CsZn2(BO3)F2 (R32) by HSE06 → theoretical least direct gap 6.08 eV
ThCo11 (I41/amd) by r2SCAN → volume 12.5 Å³/atom
D019 Co3Pt (P63/mmc) by r2SCAN → volume 12.0 Å³/atom
Co2(TeO3)Cl2 (P21/m) by r2SCAN+U+rVV10 → formation energy -1.18 eV/atom
K3Bi3O8 (Pm) by r2SCAN+D3 → theoretical least direct gap 1.68 eV
BeCr12GeO21 (R3), gap: own, wavelength: 589, thickness: 500 by r2SCAN+U with independent particles and r2SCAN+U's gap, at long wavelengths → long-wave refractive index by independent particles 2.37, long-wave birefringence by independent particles 0.029
KCoH3 (P63/mmc) by r2SCAN → volume 12.3 Å³/atom
GdMg6Rh3 (P6/mmm) by r2SCAN → formation energy -0.33 eV/atom
Co2Ni2PtBe (P4/mmm) by r2SCAN → theoretical band gap 0.00 eV
Y2HfO5 (Cm) by HSE06 → formation energy -3.56 eV/atom
ε-FeO(OH) by r2SCAN+U → density 4.43 g/cm³, energy above competing phases 6 meV/atom; vs experiment: FeO(OH) (goethite, Pnma): density 4.2 g/cm³ (average for mineral)
SmBiO (P4/nmm) by r2SCAN → density 9.12 g/cm³, energy above competing phases 75 meV/atom, states at Fermi level 0.15 per eV per atom
PbTiTeO6 (P312) by r2SCAN → volume 14.1 Å³/atom
CaCu2Ga (Pnma) by r2SCAN → formation energy -0.27 eV/atom
Rb2NiS2 (Immm) by r2SCAN → formation energy -0.99 eV/atom
L21 Au2ZrIn by r2SCAN → density 12.84 g/cm³, energy above competing phases 29 meV/atom, cohesive energy 4.26 eV/atom, states at Fermi level 0.31 per eV per atom